P diffusion along the (21-31) twin boundary in hcp Ru | RPBE (remark: the same calculation in r2SCAN missed its lab check; may depend on the cell's width) | energy barrier for migration along [1̄21̄3̄] of the pair formed by P on a Ru site and a Ru vacancy 1.51 eV | migration barrier of the pair of substitutional P and a vacancy on Ru sites (in the plane, perpendicular to [-12-1-3]) 1.79 eV